Calculated properties

We ran r²SCAN on r²SCAN+rVV10 geometries on intact adsorbed Hf(OMe)4 on (0001)-oriented 4H-SiC with a single OH attached to every outermost silicon atom (surface coverage 1.02 nm⁻²) (remark: an idealized termination) and found that its adsorbate-induced vacuum level shift relative to the adsorbate-free surface is 0.11 eV.